Computed values

formula, symmetry, case, functional, remark, result
ordered Sn0.1Ge0.3Si0.6, "I-4m2, #119", uniaxially strained by -3% along [110], GFN1-xTB (tight binding), without LO-TO splitting, highest phonon wavenumber at q = 0 (without LO–TO splitting) 468 cm^-1
SrMo2Ge2C, P4/mmm, -, r2SCAN, -, mean atomic volume 17.2 Å3/atom
Al2PtTi, "Fm-3m, #225", -, r2SCAN, -, density of states within about 0.2 eV of the Fermi energy 0.453 states/eV per atom; average Fermi velocity 4.317 10⁵ m/s; spin polarization near the Fermi level 81.20 %
Au5La, "F-43m, #216", -, r2SCAN, -, intrinsic resistivity at 300 K 72.9 μΩ-cm
In2SrBa2As4, "C2/m, #12", -, HSE06, -, calculated energy gap 0.79 eV
Sc2LaBaO6, "Fm-3m, #225", -, LDA, -, heat of formation -3.42 eV/atom
PdKRbBr2Cl2, "P2/m, #10", -, r2SCAN, -, conduction-band effective mass 0.93 mₑ
TaScCa2O6, "P4/mmm, #123", -, HSE06, -, mean atomic volume 12.9 Å3/atom
Sr2ScO3Cl, P4/nmm, -, r²SCAN+D3(BJ)-ATM, doubtful: it includes the strain energy of another functional's geometry, heat of formation -3.39 eV/atom
CuRh2Mo, "Pmmm, #47", -, PBEsol, -, VRH Poisson's ratio 0.301; aggregate compressional wave velocity VP 6.141 km/s; transverse elastic wave velocity in the polycrystal 3.274 km/s; elastic Debye temperature θD 458.1 K
Zr3TaN, Pm-3m, -, MS0, -, density of states within about 0.2 eV of the Fermi energy 0.592 states/eV per atom
Ga3InP2As2, "R3m, #160", [0001]–[1-100] shear strain: +3.38%, r²SCAN+rVV10, -, calculated minimum direct energy gap 0.547 eV
Cu3Ta, "P4/mmm, #123", -, vdW-DF-cx, -, density of states within about 0.4 eV of the Fermi energy 1.361 states/eV per atom
BiNa3S4, "I-43m, #217", -, LDA, -, mean atomic volume 21.8 Å3/atom
Na3TeO3F3, "R3, #146", at 6 GPa, HSE06, -, lowest zone-center optical phonon frequency (negative if imaginary) 140.6 cm^-1
Be5HgS3Se3, "P3m1, #156", -, PBEsol, -, lowest zone-center optical phonon frequency (negative if imaginary) 28.10 cm^-1; average high-frequency dielectric constant 6.466; n∞ (orientational average) 2.543
BiBa2SbO5, "P21, #4", -, HSE06, doubtful, directional harmonic mean hole mass ⟨1/mh*⟩⁻¹ 1.319 mₑ
Na3AuS2, R-3c, -, PBEsol, without LO-TO splitting, highest phonon wavenumber at q = 0 (without LO–TO splitting) 365 cm^-1
PbCaC4N4S4, "C2, #5", -, DD-r²SCANH, -, calculated energy gap 4.73 eV
ordered MnSe0.125Te0.875, "P3m1, #156", lattice fixed to that of Zn8SeTe7, TASK, -, max. atomic spin moment ms 4.559 μ_B
NiRh4, "Immm, #71", -, rVV10, doubtful: it includes the strain energy of another functional's geometry, heat of formation 0.06 eV/atom
NbZrSb, "I4/mmm, #139", "+2% biaxial strain parallel to (100), zero out-of-plane strain", r2SCAN, -, lowest zone-center optical phonon frequency (negative if imaginary) 83.15 cm^-1
ordered Zr0.5Ti1.5Pd, "Amm2, #38", -, EAM (force field), -, mean atomic volume 18.0 Å3/atom
ScIn2AlN4, Cmmm, -, WC, doubtful: it includes the strain energy of another functional's geometry, heat of formation -0.65 eV/atom
Nb4TaTiN6, "P-6m2, #187", -, HSE06, -, density of states within about 0.4 eV of the Fermi energy 0.186 states/eV per atom
ordered Ta0.75Nb0.25W, "P4/mmm, #123", -, optB88-vdW, doubtful: it includes the strain energy of another functional's geometry, heat of formation -0.08 eV/atom
rhombohedral perovskite CuLaO3, -, uniaxially strained by -2.4% along [0001], r2SCAN, -, intrinsic resistivity at 300 K 28.3 μΩ-cm
cobalt phosphosulphide, "Pmn21, #31", uniaxially strained by +1% along [100], MS-PBEl, -, mean atomic volume 13.5 Å3/atom
fluorite-type Sn2Pt, -, (110)-plane biaxial strain: +1.2%, SCAN, -, density of states within about 0.2 eV of the Fermi energy 0.311 states/eV per atom; average Fermi velocity 8.936 10⁵ m/s
ordered BCl0.5Br2.5, "Pm, #6", at 2 GPa, HSE06+D3, -, calculated minimum direct energy gap 5.066 eV
YVO4, I41/amd, +3% shear strain between [001] and [100], PBEsol, -, lowest zone-center optical phonon frequency (negative if imaginary) 88.33 cm^-1
Sc2PC, "R-3m, #166", -, optB88-vdW, -, mean atomic volume 15.5 Å3/atom